Simulation summary

Calculations on Cs2NaLiSe2 (P-4m2) with LDA (remark: doubtful: it includes the strain energy of another functional's geometry) yield a ΔH_mix relative to CsNaSe (P4/nmm) and CsLiSe (P4/nmm) of 22.48 meV per atom.
Calculations on L12 MnNi₃ (+2% [001] uniaxial strain, lateral dimensions fixed) with r2SCAN yield a net spin moment of 1.40 Bohr magnetons per atom. In the lab, unstrained MnNi3 (Cu3Au type, Pm-3m) shows a saturation moment per atom of 1.1 μB (0 K, ordered state).